DFT results

With HSE06 on r²SCAN geometries, we obtain for an O atom (neighbours Ga at 1.83 Å (which has 4 O), Ga at 1.87 Å (4 O), In at 2.27 Å (6 O); 2.13 Å from the defect) at an O vacancy (charge +2; the missing O was bonded to 1 In and 2 Ga; nearest metals Ga at 2.0 Å, Ga at 2.1 Å, In at 2.2 Å, Ga at 3.2 Å and In at 3.2 Å) in amorphous In-Ga-O with In:Ga = 3:1 (remark: such values missed their lab check; a learned potential made the glass) an electric quadrupole coupling constant C_Q of the O-17 nucleus of 5.57 MHz and an asymmetry parameter η of the electric field gradient tensor of 0.38.
Calculations on C in place of one N atom in the top plane of the N-terminated ε-TaN(10-11) surface with r²SCAN+rVV10 on rescaled rev-vdW-DF2 geometries (remark: the same calculation in rev-vdW-DF2 missed its lab check on pure metals; reference state: run without spin, though it may be magnetic) yield an impurity segregation energy, E(this site) − E(same site type 4.8 Å deep) of 0.89 eV.
With r2SCAN meta-GGA, we obtain for W_i in amorphous Ta50C25N25 (relaxed from the largest voids, mean over sites) (remark: this method missed its lab check; a learned potential made the glass; the glass settled further at some sites; single hops understate the barrier to diffusion) a lowest barrier for a single hop of 2.39 eV and an E_sol at the TS of the minimum-barrier hop (vs. bulk W) of 3.24 eV.
With transition-state theory on r²SCAN+rVV10, we obtain for the reaction [C2H3O2]* + Ru(tmm)(CO)3 → [C2H3O2]Ru(tmm)(CO)2* + CO (Ru(tmm)(CO)3 = tricarbonyl(trimethylenemethane)ruthenium) at a full inhibitor layer of acetic acid (bound by AcOH + OH* → C2H3O2* + H2O; 4.1 per nm²), less one molecule per cell, on amorphous MoO3 with 4.1 × 10¹⁴ OH/cm² (model of Mo native oxide) (1.46 nm² cell, gas at 10 Pa) (remark: not checked against measurements; a structure isn't fully relaxed; an unconfirmed saddle; one patch of a glass that a learned potential made; the reference layer relaxed to a lower form; with estimated vibrations) a log₁₀ of the Arrhenius prefactor for the surface reaction starting from the adsorbed state, in s⁻¹, at 250 °C of 13.2 and a common logarithm of the forward reaction rate coefficient (per second, from the adsorbed state) at 250 °C of -3.9.
With ωB97M-V//ωB97X-D3(BJ), we obtain for the gas-phase dissociation SeOCl2⁻ → SeOCl⁻ + Cl (remark: not checked against measurements; a ground state's spin is unsure) a dissociation energy (T = 0 K) of 2.88 eV.
With ωB97M-V//PBE0-D3(BJ), we obtain for the gas-phase reaction Mg(OH)2 → Mg(OH) + OH (remark: not checked against measurements) a bond strength as the dissociation enthalpy at T = 298 K of 455.7 kJ mol⁻¹, a ΔG (298 K, 1 bar) of 416 kJ mol⁻¹, a ΔG (500 K, 1 bar) of 389 kJ mol⁻¹ and a ΔG (700 K, 1 bar) of 362 kJ mol⁻¹.
Calculations on an O atom (bonded to 2 In and 2 Zn; 2.66 Å from the defect) at an O vacancy holding one H (charge +1; as H on metal; the missing O was bonded to 2 In and 1 Zn; nearest metals In at 2.1 Å, In at 2.1 Å, Zn at 2.2 Å, In at 3.2 Å and Zn at 3.2 Å) in amorphous In-Ga-Zn oxide (In:Ga:Zn = 5:1:3) with r2SCAN meta-GGA (remark: not checked against measurements; a learned potential made the glass; without the cell's charged background, about 0.2 eV higher per unit of positive charge; with the core hole its sign may differ) yield an initial-state ΔBE(O 1s) vs. the O mean in the defect-free film of 0.05 eV and an initial-state contribution to the O 1s binding energy shift, referenced to the same atom with no defect present of 0.21 eV.
With DFT-LDA, we obtain for charge-compensated Gd/Ga co-doped polar orthorhombic ZrO2 (Pca2_1) with Gd on 3.12% and Ga on 3.12% of cation sites and vacancies on 1.56% of O sites (stress-free, one quasi-random Zr30GdGaO63 cell) (remark: not checked against measurements) a B_H of 220 GPa and a polycrystalline shear modulus in the Hill approximation of 94 GPa.
With ωB97M-V//r²SCAN+rVV10, we obtain for the reaction MoOF5* + H2 → MoHOF4* + HF on amorphous Al2O3 with 7.2 OH per nm², carrying the product of MoF6 → MoF5* + F* (with one of the surface's O pulled off it and onto the Mo in the product's settled form, so that the unit has no bond to the surface) (1.11 nm² cell) (remark: not checked against measurements; one patch of a glass that a learned potential made; the precursor's own reaction is doubtful; the slab has a lower form) a transition-state energy relative to the adsorbed state of 1.75 eV, an E_TS relative to the separated reactants of 1.63 eV, a reaction energy with the products still adsorbed, referenced to the separated reactants of 0.39 eV, a reaction energy from the separated reactants to the separated products of 0.78 eV and an energy of desorption of the volatile product of 0.38 eV.
Calculations on Ir(MeCp)(chd) adsorbed on Ir(111) precovered with 5.6 CO per nm² (1.61 nm² cell, chd: 1,3-cyclohexadiene) with optB88-vdW//rev-vdW-DF2 (remark: the same calculation in rev-vdW-DF2 missed its lab check on clean surfaces; includes a transfer of charge that depends on the cell, and is probably overstated) yield an adsorption energy, with more negative values meaning stronger binding of -1.23 eV.
Calculations on W incorporated on the In sublattice (W_In) in Al7InN8 (space group #8) (an ordered alloy, with chemical potentials relative to the elements of -1.09 eV for W and 0 eV for In) with r²SCAN with HSE06 band edges (remark: not checked against measurements) yield an E_form at the VBM (q = +2) of -2.46 eV, an E_form at the VBM (q = +1) of -0.10 eV, an E_form at the VBM (q = 0) of 3.74 eV, an E_form at the VBM (q = -1) of 8.21 eV and an E_form (E_F at midgap) of 2.07 eV.
With ωB97M-V//r²SCAN+rVV10, we obtain for SiH3(NEt2) adsorbed on a free monolayer of MoS2 (coverage 0.72 per nm², intact) (remark: not checked against measurements) an E_ad (negative values indicate attraction to the surface) of -0.63 eV.
With r2SCAN meta-GGA, we obtain for Mg incorporated on the Hf sublattice (Mg_Hf) in monoclinic hafnium oxide (net spin 0 μB at charge 0 and 1 μB at charge -1) (remark: one charge is never the lowest (negative U)) a total mass-weighted distortion ΔQ (0/-1) of 5.75 amu^½ Å and a max. atomic displacement, 0/-1 of 0.83 angstrom.
With transition-state theory on rev-vdW-DF2//r²SCAN+rVV10, we obtain for the reaction [C5HF6O2]* + HfCp(NMe2)3 → NMe2* + [C5HF6O2]Hf(C5H5)(NMe2)2* (HfCp(NMe2)3 = (cyclopentadienyl)tris(dimethylamido)hafnium) at a full inhibitor layer of hexafluoroacetylacetone (enol) (bound by Hhfac → C5HO2F6* + ½ H2; 2.5 per nm²) on bare Ru(0001) (1.57 nm² cell, gas at 10 Pa) (remark: not checked against measurements; from a constrained structure, not a true saddle; with estimated vibrations) a common logarithm of the forward reaction rate coefficient (per second, from the adsorbed state) at 250 °C of -30.3.
Calculations on the gas-phase reaction Sb(NEtMe)3 → SbH(NEtMe)2 + MeN=CHMe with ωB97M-V//PBE0-D3(BJ) (remark: not checked against measurements) yield a ΔH‡ (298 K), one step of 245.1 kJ mol⁻¹, a one-step activation free energy at 298 K and 1 bar of 246 kJ mol⁻¹, a one-step activation free energy at 500 K and 1 bar of 246 kJ mol⁻¹ and a one-step activation free energy at 700 K and 1 bar of 245 kJ mol⁻¹.
With a collision-limit estimate on CCSD(T)//PBE0-D3(BJ), we obtain for the gas-phase reaction GeCl2(OH)2 → GeCl2(OH) + OH (remark: not checked against measurements) a log10 of an upper bound on the high-pressure rate constant in s⁻¹ at 200 °C of -28.5, a log10 of an upper bound on the high-pressure rate constant in s⁻¹ at 300 °C of -20.3 and a log10 of an upper bound on the high-pressure rate constant in s⁻¹ at 400 °C of -14.6.